Within r²SCAN, the (100) surface of LiPd2Tl (space group I4/mmm) is found to have a surface energy of 1.0 J/m2.